r2SCAN+U run on SrCoSbO5 in C2/c, #15 finished: abs(CQ) for Co = 153 MHz, highest Co NQR frequency = 32.1 MHz, principal EFG component Vzz at the Sb site = 2.14 ×10²¹ V/m², Sb-site field-gradient asymmetry parameter = 0.31, abs(CQ) for Sb = 28.1 MHz, highest Sb NQR frequency = 8.27 MHz
r2SCAN+rVV10 run on CsMnSe2 in C2/c, #15 finished: abs(CQ) for Mn = 19.4 MHz, highest Mn NQR frequency = 5.67 MHz, principal EFG component Vzz at the Se site = -12.8 ×10²¹ V/m², Se-site field-gradient asymmetry parameter = 0.30
DFT-r2SCAN run on calcium squarate in I41/amd, #141 finished: abs(CQ) for O = 7.09 MHz, highest O NQR frequency = 1.97 MHz
DFT-r2SCAN run on La2Pd4AlGe3 in P-4m2, #115 finished: abs(CQ) for Al = 6.07 MHz, highest Al NQR frequency = 1.82 MHz
DFT-r2SCAN run on Y8Ni2S in C2/m, #12 finished: abs(CQ) for S = 2.51 MHz, highest S NQR frequency = 1.31 MHz
DFT-r2SCAN run on Li2U3V2O15 in I41/amd finished: abs(CQ) for V = 5.42 MHz, highest V NQR frequency = 1.14 MHz
r2SCAN+rVV10 run on Rb3Sc2HfTe6 in C2/m finished: abs(CQ) for Hf = 232 MHz, highest Hf NQR frequency = 49.8 MHz
r2SCAN+U run on Ba2CuPtO6 in P-3m1, #164 finished: abs(CQ) for Cu = 17.5 MHz, highest Cu NQR frequency = 8.75 MHz, principal EFG component Vzz at the O site = -11.0 ×10²¹ V/m², O-site field-gradient asymmetry parameter = 0.45, abs(CQ) for O = 6.80 MHz, highest O NQR frequency = 1.97 MHz
DFT-r2SCAN run on Zr2Cu2In in P42/mnm, #136 finished: abs(CQ) for In = 167 MHz, highest In NQR frequency = 27.8 MHz
DFT-r2SCAN run on Ca2MgMoO6 in P21/c, #14 finished: abs(CQ) for Mg = 1.37 MHz, highest Mg NQR frequency = 0.406 MHz, principal EFG component Vzz at the Mo site = -1.48 ×10²¹ V/m², Mo-site field-gradient asymmetry parameter = 0.36, abs(CQ) for Mo = 0.786 MHz, highest Mo NQR frequency = 0.230 MHz
DFT-r2SCAN run on NiSbTe in Pmn21, #31 finished: abs(CQ) for Sb = 323 MHz, highest Sb NQR frequency = 96.8 MHz, principal EFG component Vzz at the Te site = -16.9 ×10²¹ V/m², Te-site field-gradient asymmetry parameter = 0.76
r2SCAN+U run on Ni2ScGeO6 in P1 finished: abs(CQ) for Ge = 20.7 MHz, highest Ge NQR frequency = 3.41 MHz